Computed values

Q: What does HSE06 on r2SCAN geometries give for an H atom (of a hydroxyl; nearest O at 0.996 and 1.80 Å; its O has Ga at 1.96 Å (which has 5 O), Zn at 2.12 Å (4 O), In at 2.40 Å (5 O)) at interstitial H (charge +1; as a hydroxyl; nearest metals Ga at 2.5 Å, Zn at 2.6 Å, Zn at 2.7 Å, In at 2.7 Å and Zn at 3.1 Å) in InGaZnO4 in the amorphous state (remark: such values missed their lab check, which had only other elements; a learned potential made the glass)?
A: The quadrupole coupling C_Q of ²H is 0.207 MHz and the field-gradient asymmetry η is 0.05.